Calculated properties

PBE run on CdMg₅ (P6̄2m, No. 189) (remark: doubtful: it includes the strain energy of another functional's geometry) finished: enthalpy of mixing ΔH_mix with respect to pure P63/mmc cadmium and P63/mmc magnesium = -44.35 meV/atom
PBE+D3(BJ) run on Cd₅Mg (P6̄2m, No. 189) (remark: doubtful: it includes the strain energy of another functional's geometry) finished: enthalpy of mixing ΔH_mix with respect to pure P63/mmc cadmium and P63/mmc magnesium = -23.23 meV/atom